{"formula": "amorphous InGaZnO4 generated with a cooling rate of 270 K/ps", "case": "Ga atom (bonded to 4 O at 1.83 to 1.92 Å), pristine, quenched model 4", "xc": "r2SCAN", "remark": "such values missed their lab check; a learned potential made the glass", "⁷¹Ga QCC (C_Q) [MHz]": 17.4, "ηQ": 0.71}